Computed values

crystal & space group & case & functional & remark & result \\
\hline
tetragonal CdRb$_2$CsH$_5$ & #140 & v$_\text{H}$, site 4c at 0 0 0 & r2SCAN with HSE06 band edges & further charges may be stable & number of unpaired electrons in the +1 charge state 0.00; number of unpaired electrons in the 0 charge state 1 \\
3R-ScAgO$_2$ & - & F$_\text{O}$ & r2SCAN with HSE06 band edges & - & number of unpaired electrons in the +1 charge state 0.00; number of unpaired electrons in the 0 charge state 1; number of unpaired electrons in the -1 charge state 0.00 \\
trigonal Pt$_2$TlSe$_3$ & #164 & As$_\text{Se}$ & r2SCAN with HSE06 band edges & - & number of unpaired electrons in the +1 charge state 0.00; number of unpaired electrons in the 0 charge state 1; number of unpaired electrons in the -1 charge state 0.00 \\
monoclinic MgCaSi$_2$O$_6$ & #15 & v$_\text{Mg}$ & r2SCAN with HSE06 band edges & - & number of unpaired electrons in the -1 charge state 1; number of unpaired electrons in the -2 charge state 0.00 \\